Formula & Symmetry & System & Method & Remark & Result \\
\hline
Cr2 Sc1 & P6_3/mmc, #194 & - & PET-OMat-S (machine-learned potential) & - & V/N 14.9 Å^3/atom \\
Pb2TiSnO6 & Pmm2 & +3.6% shear strain between [010] and [001] & SevenNet-l3i5 (machine-learned potential) & - & E(ε) − E(0) 2.455 meV per atom; shear stress σs 1.736 GPa \\
S2 Se2 Sn1 Zr1 & - & sheet, uniaxial ε = +1% along the shortest lattice translation & HSE03 & - & theoretical minimum direct band gap 0.983 eV \\
Al2 Ga3 In1 N6 & Cm, #8 & (001) in-plane biaxial strain of -1% & mBJ & doubtful & orientationally averaged effective hole mass (harmonic average) 0.830 m0 \\
Co1 Cu1 Ni1 Pt1 & Pmmm, #47 & - & MS2 & doubtful: it includes the strain energy of another functional's geometry & heat of formation -0.12 eV per atom \\
chernovite (yttrium orthoarsenate) & - & - & r2SCAN & - & heat of formation -2.66 eV per atom \\
Mo1 O6 Sr2 Zn1 & Fm-3m, #225 & P = 5 GPa & PBE & without LO-TO splitting & top zone-centre optical mode 832 1/cm \\
Nb1 Ni1 Pt1 & Imm2, #44 & - & PBE & - & V/N 14.7 Å^3/atom \\
beryllium dichloride (BeCl2) & P3_121, #152 & - & SevenNet-l3i5 (machine-learned potential) & without LO-TO splitting & top zone-centre optical mode 558 1/cm \\
Nb1 Sb1 Te4 & P-6m2, #187 & - & LDA & - & V/N 27.2 Å^3/atom \\
CaSnS2 & R-3m & - & SevenNet-0 (machine-learned potential) & - & B0 52 GPa \\
hcp Ir & P63/mmc & - & PBE & - & density of states N(E) averaged over approximately EF ± 0.2 eV 1.237 states/eV per atom; ⟨vF⟩ 5.226 10⁵ m/s \\
Nb2MoVO8 & Pm & - & PBE & doubtful: it includes the strain energy of another functional's geometry & heat of formation -2.32 eV per atom \\
Hf1 Ni1 O8 Ta2 & P2, #3 & - & PBE & - & heat of formation -2.67 eV per atom \\
layered perovskite Sr2RuO4 & I4/mmm & - & PBE & - & density of states N(E) averaged over approximately EF ± 0.2 eV 0.486 states/eV per atom; spin polarization near the Fermi level 10.84 %; largest single-site spin moment (m_max) 0.255 Bohr magnetons \\
Cu5 Ni1 Sn2 & Pmm2, #25 & under uniaxial strain of -0.8% in the [010] direction & PBE & - & distance from tin to the furthest atom in its first coordination sphere 2.816 angstrom; mean lateral strain ε_lat 0.260 % \\